## C12H12Br2CdN2 (C2/c)
r²SCAN+rVV10 results
calculated smallest direct gap: 2.96 eV

## VP2H8Br6 (I4/m)
DFT-HSE06 results
calculated smallest direct gap: 1.82 eV

## Rb2HgPdBr6 (I4/mmm, tetragonal)
DFT-HSE06 results
calculated smallest direct gap: 1.74 eV
calculated E_g (with SOC): 1.52 eV
calculated direct gap E_g,dir with spin-orbit coupling included: 1.75 eV

## RbMnPaN3 (P21/m, monoclinic)
DFT-HSE06 results
calculated smallest direct gap: 2.49 eV
calculated E_g (with SOC): 2.49 eV

## BaNi(SeO3)2 (C2/c)
DFT-HSE06 results
calculated smallest direct gap: 3.75 eV

## magnesium dimolybdate (MgMo2O7) (P21, monoclinic)
DFT-HSE06 results
calculated smallest direct gap: 5.17 eV
calculated E_g (with SOC): 5.12 eV

## Cs3GeF7 (P4/mbm, tetragonal)
DFT-r2SCAN results
calculated smallest direct gap: 5.66 eV

## AgSiF5 (C2/c, monoclinic)
DFT-HSE06 results
calculated smallest direct gap: 5.13 eV
calculated E_g (with SOC): 5.04 eV